Calculated properties

ZnCs3Br5 (space group I4/mcm) | r2SCAN+rVV10 | field gradient Vzz (Zn) -0.33 ×10²¹ V/m² | field gradient's asymmetry (Zn) 0.00 | quadrupole coupling size (Zn) 0.987 MHz | highest NQR line (Zn) 0.296 MHz
NbTi2S6 (space group C2/m) | r2SCAN+rVV10 | field gradient Vzz (Ti) -2.50 ×10²¹ V/m² | field gradient's asymmetry (Ti) 0.16 | quadrupole coupling size (Ti) 14.9 MHz | highest NQR line (Ti) 3.19 MHz | field gradient Vzz (Nb) -5.67 ×10²¹ V/m² | field gradient's asymmetry (Nb) 0.28
Pd2Ni2TiHf2P4 (space group Pm) | r2SCAN | states at Fermi level with spin-orbit coupling 0.14 per eV per atom
PrBiCu2O2Se2 (space group P4mm) | r2SCAN | mean Bader basin volume (Pr) 17.8 Å³ | mean Bader basin volume (Bi) 19.3 Å³ | mean Bader basin volume (Cu) 13.4 Å³ | mean Bader basin volume (O) 12.8 Å³ | mean Bader basin volume (Se) 25.6 Å³